BaFe2P2 (I4/mmm)
functional: DFT-r2SCAN
elastic constant (C11): 137 GPa
elastic constant (C12): 19.3 GPa
elastic constant (C13): 39.6 GPa
elastic constant (C33): 98.4 GPa
elastic constant (C44): 44.3 GPa
elastic constant (C66): 56.0 GPa

FeIr3 intermetallic (I4/mmm)
functional: DFT-r2SCAN
resistivity times mean free path along worst axis: 10.7 ×10⁻¹⁶ Ω m²
spin polarisation of current: 18 %

Hf3Fe8Al (R3m)
functional: DFT-r2SCAN
states at the Fermi level per eV per atom of its element (Hf 5d): 0.32
states at the Fermi level per eV per atom of its element (Fe 3d): 0.33
states at the Fermi level per eV per atom of its element (Al 3p): 0.27

SrCu3Sn2 intermetallic (C2/m)
functional: DFT-r2SCAN
width of hyperbolic range: 0.00 eV
mean interband ε2 from 800 to 2500 nm: 27

Na2UO3(TeO3) (R3)
functional: r²SCAN + SOC
valence spin splitting: 35 meV
valence spin splitting coefficient α: 0.20 eV Å
conduction spin splitting: 23 meV
conduction spin splitting coefficient α: 0.09 eV Å

Tl2Cu2MnTe4 (C2/m)
functional: r²SCAN+rVV10
nearest neighbours (Cu–Cu): 2.57 Å
nearest neighbours (Cu–Te): 2.59 Å
nearest neighbours (Mn–Te): 2.77 Å
nearest neighbours (Tl–Te): 3.37 Å

K2ZnSi4O10 (P2_12_12_1)
functional: DFT-r2SCAN
field gradient Vzz (Zn): 2.95 ×10²¹ V/m²
field gradient's asymmetry (Zn): 0.25
quadrupole coupling size (Zn): 8.69 MHz
highest NQR line (Zn): 2.58 MHz

Cs2Pb2Si2O7 (P-3m1)
functional: DFT-r2SCAN
calculated least direct gap with spin-orbit coupling: 3.74 eV